DFT results

Q: What does PBEsol give for La3Si2CO9F3 (Amm2) (remark: doubtful: the cell and its end members may not have kept one structure)?
A: The mixing energy relative to LaCO3F and LaSiO3F in the P-62m structure is -2.153 meV/atom.